Computed values

Compound	Symmetry	System	Functional	Remark	Result
Sc2TaNbO8	I-4	-2% biaxial strain in the (001) plane	r2SCAN	-	calculated minimum direct energy gap 4.350 eV
tetragonal TaSbS5	I4mm	-	PBEsol	doubtful: it relaxed to a cell whose proportions differ from the given one's by over 8%	V/N 31.9 Å^3/atom
CdGeCl6	-	2D sheet, at the lattice parameters of CdSiCl6	LDA	-	valence band maximum below the vacuum level 7.89 eV
trigonal Mg3Bi2	P-3m1	at the lattice parameters of Mg3Sb2	PBEsol	-	lowest q = 0 optical phonon frequency ν_opt (minus sign if imaginary) 61.13 1/cm
VWC2	P-6m2	+6.75% shear strain between [1-100] and [0001]	PBE	-	calculated bandgap energy 0.00 eV
trigonal ZrSiC2	P3m1	-	SevenNet-l3i5 (machine-learned potential)	-	formation energy -0.02 eV/atom
orthorhombic Mg2Cd2SSeTe2	Pmm2	(001) biaxial strain, ε = -0.5%	PBE	-	E_strain 0.241 meV per atom; average of the two in-plane principal stresses (tension taken as positive) -0.212 GPa
tetragonal TiNi4As2	P42/mnm	+3% strain along the [110] axis, no transverse cell relaxation	MACE-MPA-0 (machine-learned potential)	-	E_strain 7.446 meV per atom; uniaxial tensile stress (negative in compression) 5.828 GPa
orthorhombic Sr4Mn2O7	Cmce	-	PBE+U	-	magnetic moment 0.00 Bohr magnetons per atom
tetragonal W2CrO9	P4/mmm	at the lattice parameters of W2MoO9	r2SCAN	-	average nearest-neighbor distance ⟨d_NN⟩ 1.896 angstrom; Cr-site bond length averaged over the 6 nearest neighbours 1.893 angstrom
rhombohedral Cr2OSe	R-3m	-	PBEsol	not the ground state	calculated bandgap energy 0.00 eV
rhombohedral LiAgO	R3m	-	HSEsol	-	calculated bandgap energy 0.00 eV
orthorhombic SnSiO4	Pmma	-	PBE	doubtful	m_h* (harmonic average over directions) 1.560 m0
rhombohedral PbTiSe3	R3m	-	rev-vdW-DF2	-	V/N 24.9 Å^3/atom
orthorhombic NbVO4	Cmmm	-	PBE	-	formation energy -2.51 eV/atom
TiMoN2	Cc	+0.75% biaxial strain in the (100) plane	PET-OMat-S (machine-learned potential)	-	E_strain 2.134 meV per atom; average of the two in-plane principal stresses (tension taken as positive) 4.355 GPa